1. Sc$_2$BiO$_2$ (#139), (101)-oriented surface: DFT (PBEsol) surface energy per unit area 0.86 J/m2
2. Lu$_2$Ba$_3$O$_6$ (#64), (101)-oriented surface: r2SCAN meta-GGA surface energy per unit area 0.82 J/m2